Calculations on a Ga atom (bonded to 4 O; to 5 O without the defect; 2.13 Å from the defect) at an O vacancy (charge 0; the missing O was bonded to 3 Ga; nearest metals Ga at 1.7 Å, Ga at 1.7 Å, Ga at 2.1 Å, Ga at 3.1 Å and Ga at 3.2 Å) in Ga$_{2}$O$_{3}$ with an amorphous structure with DFT (r2SCAN) (remark: not checked against measurements; a learned potential made the glass; with the core hole its sign may differ) yield an initial-state Ga 1s core-level binding energy shift relative to the Ga average in the defect-free film of 0.12 eV and an initial-state Ga 1s core-level binding energy shift relative to the same atom in the defect-free structure of 0.60 eV.

With DFT (r2SCAN), we obtain for a Ga atom (bonded to 4 O; 3.02 Å from the defect) at an O vacancy holding one H (charge +1; as H on metal; the missing O was bonded to 3 Ga; nearest metals Ga at 1.7 Å, Ga at 2.1 Å, Ga at 3.0 Å, Ga at 3.0 Å and Zn at 3.1 Å) in gallium zinc oxide (amorphous, 2 Ga per 1 Zn) (remark: not checked against measurements; a learned potential made the glass; without the cell's charged background, about 0.2 eV higher per unit of positive charge; with the core hole its sign may differ) an initial-state Ga 1s core-level binding energy shift relative to the Ga average in the defect-free film of 0.08 eV and an initial-state Ga 1s core-level binding energy shift relative to the same atom in the defect-free structure of -0.01 eV.

Calculations on a Ga atom (with a share of the trapped electrons; neighbours O at 1.88, 1.92 and 1.95 Å; nearest metal Ga at 2.49 Å; 4.66 Å from the defect) at interstitial H (charge -1; as a hydroxyl; nearest metals Ga at 2.4 Å, Ga at 2.5 Å, Ga at 2.6 Å, Ga at 2.6 Å and Ga at 2.9 Å) in amorphous Ga-Zn oxide (Ga:Zn = 5:1) with DFT (r2SCAN) (remark: not checked against measurements; a learned potential made the glass; metals trap two of the electrons; includes a lasting rearrangement of the glass; without the cell's charged background, about 0.2 eV higher per unit of positive charge; with the core hole its sign may differ) yield an initial-state Ga 1s core-level binding energy shift relative to the Ga average in the defect-free film of 0.23 eV and an initial-state Ga 1s core-level binding energy shift relative to the same atom in the defect-free structure of -0.29 eV.